Calculated properties

orthorhombic Ru<sub>2</sub>CuAl<sub>3</sub> (space group #65) (at 2.5 GPa) was studied in GGA-PBEsol, where its lowest optical phonon frequency at Γ (imaginary shown as negative) equals 136.2 cm-1.